crystal & symmetry & case & functional & result \\
\hline
diamond cubic Si & - & nearest-neighbor S_Si–Se_Si pair, q = +1, C3v & PBEsol at r2SCAN's lattice & mean distance from S to 3 Si neighbours (for the defect's S, 64-site cell, one k-point) 2.290 Å \\
4H-SiC & #186 & pair made of C-site S and Si-site vanadium, 4H, q = 0, Cs (nearly C_3v) & r2SCAN & mean distance from S to 3 Si neighbours (for the defect's S) 2.169 Å; net spin moment 3 μB \\